First-principles data

r²SCAN predicts that hexagonal Y2Co12Si7 [P-6] has a Fermi-level density of states of 0.57 per eV per atom.

r²SCAN predicts that trigonal Eu2O2S [P-3m1] has a Fermi-level density of states of 0.55 per eV per atom.